Q: What does PET-MAD-S 1.6 (machine-learned potential) give for TiNbCN in P3m1 (remark: without LO-TO splitting)?
A: The highest optical phonon frequency at Γ is 673 1/cm.

Task: estimate the DFT (PBEsol) result for Au<sub>12</sub>Sn<sub>3</sub>Sb in Pmm2, #25.
Answer: mean atomic volume 18.6 Å3/atom

Q: What does DFT-LDA give for InSbTe<sub>3</sub> in C2, #5 (with the lattice vectors of BiSbTe<sub>3</sub>)?
A: The average DOS within approximately ±0.2 eV of the Fermi level is 0.365 states/eV per atom.

Q: What does AM05 give for Ba2ZrNbO6 in Fm-3m?
A: The average DOS within approximately ±0.2 eV of the Fermi level is 0.218 states/eV per atom.

Q: What does MACE-MPA-0+D3(BJ) (machine-learned potential) give for Ba<sub>2</sub>SrSn<sub>3</sub>O<sub>9</sub> in Cmmm, #65?
A: The K<sub>0</sub> is 142 GPa.

Q: What does DFT (PBEsol) give for a 2D form of CoMoS<sub>2</sub>Se<sub>2</sub> (uniaxial strain of +3% in the sheet plane, transverse to the shortest primitive vector, no Poisson relaxation)?
A: The electron work function is 4.97 eV.

Task: estimate the mBJ result for ZnNi3O4 in R-3m (+2% biaxial strain in the (0001) plane, other dimensions held).
Answer: highest spin magnetic moment among all atomic sites 1.740 μB

Task: estimate the GW (G0W0 from PBEsol) result for β-yttrium pyrosilicate.
Answer: theoretical lowest direct bandgap 6.899 eV

Q: What does HSE06@PBE give for a 2D form of platinum ditelluride (in-plane ε<sub>xx</sub> = ε<sub>yy</sub> = +4%)?
A: The EA is 4.13 eV.

Q: What does PET-OMAD-S (machine-learned potential) give for Tl<sub>6</sub>Sb<sub>5</sub>Bi in P-4m2, #115?
A: The mean atomic volume is 37.2 Å3/atom.

Q: What does PBE0@PBE give for InGa<sub>5</sub>P<sub>6</sub> in Cm, #8 (+1.5% biaxial strain parallel to (001))?
A: The theoretical E<sub>g</sub> is 2.40 eV.

Task: estimate the HSE06@PBE result for Cs<sub>6</sub>OBr<sub>4</sub> in R-3c, #167.
Answer: theoretical E<sub>g</sub> 3.31 eV